Formula, System, Functional, Remark, Result
one F atom on free-standing monolayer H-phase MoS2 with the closest cross-face pair of S vacancies, -, transition-state theory on HSE06-D3(BJ) on r²SCAN+rVV10 geometries, "not checked against measurements; bonds of the sheet break open; only between two bound sites, not for getting free; leaving the opening costs more; rough, by a factor of ten or more; no tunnelling", log₁₀ of the rate in s⁻¹ of crossing the membrane's permeation barrier from the landing site (T = 25 °C) -15.0; log₁₀ of the rate in s⁻¹ of crossing the membrane's permeation barrier from the landing site (T = 400 °C) 0.5
single F atom on a freestanding h-BN monolayer with one N vacancy, "relaxed defect has inequivalent sides, one taken as the top", transition-state theory on RPBE-D3(0) on r²SCAN+rVV10 geometries, "not checked against measurements; only between two bound sites, not for getting free; leaving the opening costs more; rough, by a factor of ten or more; no tunnelling", "log10 of the rate of crossing the barrier through the sheet in s⁻¹, from where it lands from above, 25 °C -52.3; log10 of the rate of crossing the barrier through the sheet in s⁻¹, from where it lands from above, 400 °C -16.1"
one Cl atom on unsupported pristine single-layer graphene, -, transition-state theory on r²SCAN+rVV10, "not checked against measurements; bonds of the sheet break open; the atom probably desorbs more easily than it passes; rough, by a factor of ten or more; no tunnelling", log₁₀ of the rate in s⁻¹ of crossing the membrane's permeation barrier from the landing site (T = 25 °C) -221.0; log10 of the frequency factor in s⁻¹ for through-sheet crossing from the as-landed state at 25 °C 10.4; log₁₀ of the rate in s⁻¹ of crossing the membrane's permeation barrier from the landing site (T = 400 °C) -91.9; log10 of the frequency factor in s⁻¹ for through-sheet crossing from the as-landed state at 400 °C 10.5
one Br atom on free-standing graphene with an N-substituted divacancy (4 rim atoms replaced), -, transition-state theory on HSE06-D3(BJ) on r²SCAN+rVV10 geometries, "not checked against measurements; the atom probably desorbs more easily than it passes; rough, by a factor of ten or more; no tunnelling", log₁₀ of the rate in s⁻¹ of crossing the membrane's permeation barrier from the landing site (T = 25 °C) -50.3; log₁₀ of the rate in s⁻¹ of crossing the membrane's permeation barrier from the landing site (T = 400 °C) -16.1
one Ne atom on free-standing graphene with a divacancy whose 4 rim atoms are replaced by N, -, transition-state theory on HSE06-D3(BJ) on r²SCAN+rVV10 geometries, "not checked against measurements; rough, by a factor of ten or more; no tunnelling", "log10(k/s⁻¹) for crossing the permeation barrier, per pore, from the gas at 1 bar and 25 °C -51.2; log10(k/s⁻¹) for crossing the permeation barrier, per pore, from the gas at 1 bar and 400 °C -19.4"
one Ar atom on free-standing monolayer H-phase WSe2 with the closest cross-face pair of Se vacancies, -, transition-state theory on r²SCAN+rVV10, "not checked against measurements; bonds of the sheet break open; new bonds form within the sheet; rough, by a factor of ten or more; no tunnelling", "log10(k/s⁻¹) for crossing the permeation barrier, per pore, from the gas at 1 bar and 25 °C -87.5; log10 of the pre-exponential factor in s⁻¹ for permeation per pore from the gas at 1 bar and 25 °C 5.8; log10(k/s⁻¹) for crossing the permeation barrier, per pore, from the gas at 1 bar and 400 °C -35.4; log10 of the pre-exponential factor in s⁻¹ for permeation per pore from the gas at 1 bar and 400 °C 6.0"
one S atom on a suspended h-BN monolayer with a B-centred tetravacancy (the B and its three nearest neighbours removed), -, transition-state theory on rev-vdW-DF2 on r²SCAN+rVV10 geometries, "not checked against measurements; bonds of the sheet break open; only between two bound sites, not for getting free; leaving the opening costs more; rough, by a factor of ten or more; no tunnelling", log₁₀ of the rate in s⁻¹ of crossing the membrane's permeation barrier from the landing site (T = 25 °C) 3.6; log₁₀ of the rate in s⁻¹ of crossing the membrane's permeation barrier from the landing site (T = 400 °C) 8.6
single H atom on a freestanding 1H-MoS2 monolayer with one S vacancy in the top surface, -, transition-state theory on rev-vdW-DF2 on r²SCAN+rVV10 geometries, "not checked against measurements; rough, by a factor of ten or more; no tunnelling", "log10 of the rate of crossing the barrier through the sheet in s⁻¹, from where it lands from above, 25 °C -21.8; log10 of the rate of crossing the barrier through the sheet in s⁻¹, from where it lands from above, 400 °C -2.4"
lone H atom on freestanding monolayer h-BN hosting a 21.8° tilt boundary of 5–7 rings with homonuclear B–B bonds, "relaxed defect has inequivalent sides, one taken as the top", transition-state theory on HSE06-D3(BJ) on r²SCAN+rVV10 geometries, "not checked against measurements; the atom probably desorbs more easily than it passes; rough, by a factor of ten or more; no tunnelling", "log10 of the rate of crossing the barrier through the sheet in s⁻¹, from where it lands from above, 25 °C -16.8; log10 of the rate of crossing the barrier through the sheet in s⁻¹, from where it lands from above, 400 °C -0.1"
one Si atom on free-standing graphene with a divacancy rebuilt as three pentagons and three heptagons, -, transition-state theory on HSE06-D3(BJ) on r²SCAN+rVV10 geometries, "not checked against measurements; bonds of the sheet break open; rough, by a factor of ten or more; no tunnelling", log₁₀ of the rate in s⁻¹ of crossing the membrane's permeation barrier from the landing site (T = 25 °C) -47.5; log₁₀ of the rate in s⁻¹ of crossing the membrane's permeation barrier from the landing site (T = 400 °C) -14.1
single C atom on a freestanding 1H-WSe2 monolayer with one Se vacancy in the top surface, -, transition-state theory on RPBE-D3(0) on r²SCAN+rVV10 geometries, "not checked against measurements; bonds of the sheet break open; only between two bound sites, not for getting free; rough, by a factor of ten or more; no tunnelling", "log10 of the rate of crossing the barrier through the sheet in s⁻¹, from where it lands from above, 25 °C -68.7; log10 of the rate of crossing the barrier through the sheet in s⁻¹, from where it lands from above, 400 °C -23.1"
one H atom on free-standing graphene with a divacancy rebuilt as three pentagons and three heptagons, -, transition-state theory on HSE06-D3(BJ) on r²SCAN+rVV10 geometries, "not checked against measurements; bonds of the sheet break open; rough, by a factor of ten or more; no tunnelling", log₁₀ of the rate in s⁻¹ of crossing the membrane's permeation barrier from the landing site (T = 25 °C) -34.7; log₁₀ of the rate in s⁻¹ of crossing the membrane's permeation barrier from the landing site (T = 400 °C) -8.0
one F atom on unsupported pristine single-layer graphene, -, transition-state theory on HSE06-D3(BJ) on r²SCAN+rVV10 geometries, "not checked against measurements; bonds of the sheet break open; the atom probably desorbs more easily than it passes; rough, by a factor of ten or more; no tunnelling", log₁₀ of the rate in s⁻¹ of crossing the membrane's permeation barrier from the landing site (T = 25 °C) -146.9; log₁₀ of the rate in s⁻¹ of crossing the membrane's permeation barrier from the landing site (T = 400 °C) -58.1